## lautite (CuAsS), neutral Cu self-interstitial, 24-atom supercell, elemental reference states
PET-MAD-S 1.6 (machine-learned potential) results
formation enthalpy: 1.4 eV

## orthorhombic Cu5 Ir1 Mo1 W1 (Amm2)
vdW-DF-cx results
remark: doubtful: it includes the strain energy of another functional's geometry
E_form: 0.2 eV/atom

## 2H-silicon carbide (P6₃mc), neutral C antisite on the Si site, calculated in a cell of 36 atoms
PBE+D3(BJ) results
computed widest band gap in the vicinity of the Fermi level: 2.241 eV
computed HOMO-LUMO energy gap ΔEHL: 2.241 eV
measured: undoped SiC (2H, P63mc): band gap 3.33 eV (indirect)

## orthorhombic Ir3 Pt1 (010) surface (Pmmn), 7.7 Å thick film
DFT (PBE) results
remark: doubtful: it includes the strain energy of another functional's geometry
surface energy γ: 2.5 J m-2